Simulation summary

| Compound | Symmetry | System | Functional | Result |
|---|---|---|---|---|
| monoclinic Sr3Nd2Sn4 | P21/c | - | DFT-r2SCAN | modulus of elasticity in shear 23 GPa; Young's modulus E 57 GPa |
| LaRuSi3 | I4mm | gap: HSE06, wavelength: 365, period: 100, width: 30, height: 150 | PBEsol, with independent particles | 365 nm refractive index (RI) of the film 2.68; film extinction coefficient at 365 nm 2.41 |